Computed values

formula; space group; functional; result
yttrium nickel fluoride YNiF₅; C2/c; r2SCAN+U; "Ni–F nearest-neighbor distance 1.96 angstrom; Y–F nearest-neighbor distance 2.13 angstrom"
thallium mercury technetium fluoride TlHg₂TcF₆; P2₁/m; r2SCAN+rVV10; "Tc–F nearest-neighbor distance 1.93 angstrom; Tl–F nearest-neighbor distance 2.36 angstrom; Hg–F nearest-neighbor distance 2.65 angstrom"
zirconium titanium gold carbide Zr₂TiAuC; P4/mmm; DFT (r2SCAN); "Ti–C nearest-neighbor distance 2.10 angstrom; Zr–C nearest-neighbor distance 2.25 angstrom; Zr–Au nearest-neighbor distance 3.08 angstrom"
intermetallic Ca₂PtAuAl₄; Amm2; DFT (r2SCAN); "Pt–Al nearest-neighbor distance 2.54 angstrom; Au–Al nearest-neighbor distance 2.61 angstrom; Ca–Pt nearest-neighbor distance 2.91 angstrom; Ca–Au nearest-neighbor distance 2.94 angstrom"
intermetallic BaCa₁₉; P4/mmm; DFT (r2SCAN); "dNN(Ca–Ca) 3.92 angstrom; Ba–Ca nearest-neighbor distance 3.97 angstrom"
intermetallic GdZnAl; P6₃/mmc; DFT (r2SCAN); "Zn–Al nearest-neighbor distance 2.59 angstrom; Gd–Zn nearest-neighbor distance 3.16 angstrom"
CuAu6In; P4/mmm; DFT (r2SCAN); "dNN(Au–Au) 2.82 angstrom; Cu–Au nearest-neighbor distance 2.82 angstrom; Au–In nearest-neighbor distance 2.92 angstrom"
NiRh4Pt7; P-3m1; DFT (r2SCAN); "Ni–Pt nearest-neighbor distance 2.61 angstrom; Rh–Pt nearest-neighbor distance 2.72 angstrom"
Ca2CoScO6; P21/c; r2SCAN+U; "Co–O nearest-neighbor distance 1.85 angstrom; Sc–O nearest-neighbor distance 2.05 angstrom; Ca–O nearest-neighbor distance 2.34 angstrom"
ytterbium chromium antimonide YbCrSb₃; Pbcm; DFT (r2SCAN); "Cr–Sb nearest-neighbor distance 2.76 angstrom; dNN(Sb–Sb) 3.05 angstrom; Yb–Sb nearest-neighbor distance 3.19 angstrom"
NiBa₂PoO₆; C2/m; r2SCAN+U; "Ni–O nearest-neighbor distance 2.02 angstrom; Po–O nearest-neighbor distance 2.03 angstrom; Ba–O nearest-neighbor distance 2.74 angstrom"
mercury hafnium selenide HgHfSe₂; R3̄m; r2SCAN+rVV10; "Hf–Se nearest-neighbor distance 2.66 angstrom; Hg–Se nearest-neighbor distance 3.61 angstrom"
intermetallic TiCr; P6₃/mmc; DFT (r2SCAN); "dNN(Cr–Cr) 2.41 angstrom; Ti–Cr nearest-neighbor distance 2.55 angstrom"
cesium cadmium indium bromide Cs₃Cd₂InBr₈; P3̄m1; r2SCAN+rVV10; "Cd–Br nearest-neighbor distance 2.52 angstrom; In–Br nearest-neighbor distance 3.07 angstrom; Cs–Br nearest-neighbor distance 3.44 angstrom"
cesium thallium gallium fluoride Cs₂TlGa₃F₁₂; R3̄m; DFT (r2SCAN); "Ga–F nearest-neighbor distance 1.82 angstrom; Tl–F nearest-neighbor distance 2.75 angstrom; Cs–F nearest-neighbor distance 2.97 angstrom"
strontium cadmium fluoride SrCdF₄; I4₁/a; DFT (r2SCAN); "Cd–F nearest-neighbor distance 2.34 angstrom; Sr–F nearest-neighbor distance 2.47 angstrom"
cesium potassium barium iodide CsKBa₂I₆; R3; r2SCAN+rVV10; "Ba–I nearest-neighbor distance 3.39 angstrom; K–I nearest-neighbor distance 3.52 angstrom; Cs–I nearest-neighbor distance 3.75 angstrom"
AlCrTiO6; P42nm; r2SCAN+U; "Cr–O nearest-neighbor distance 1.83 angstrom; Al–O nearest-neighbor distance 1.88 angstrom; Ti–O nearest-neighbor distance 1.88 angstrom"
intermetallic Ta₅Mo₄; I4/mmm; DFT (r2SCAN); "dNN(Mo–Mo) 2.75 angstrom; Ta–Mo nearest-neighbor distance 2.75 angstrom"
BaSn4Bi2; C2/m; r2SCAN+rVV10; "dNN(Sn–Sn) 2.96 angstrom; Sn–Bi nearest-neighbor distance 3.17 angstrom; Ba–Sn nearest-neighbor distance 3.61 angstrom"
barium copper germanide BaCuGe; Pnma; DFT (r2SCAN); "Cu–Ge nearest-neighbor distance 2.39 angstrom; Ba–Cu nearest-neighbor distance 3.28 angstrom"
cesium calcium protactinium oxide Cs₃Ca₂PaO₆; C2/m; DFT (r2SCAN); "Pa–O nearest-neighbor distance 2.21 angstrom; Ca–O nearest-neighbor distance 2.44 angstrom; Cs–O nearest-neighbor distance 3.02 angstrom"
Ca2Au3InAl4; P-4m2; DFT (r2SCAN); "Au–Al nearest-neighbor distance 2.48 angstrom; In–Al nearest-neighbor distance 2.71 angstrom; Ca–Al nearest-neighbor distance 3.30 angstrom"
rubidium neodymium yttrium oxide Rb₃Nd₂YO₆; C2/m; DFT (r2SCAN); "Y–O nearest-neighbor distance 2.33 angstrom; Nd–O nearest-neighbor distance 2.41 angstrom; Rb–O nearest-neighbor distance 2.92 angstrom"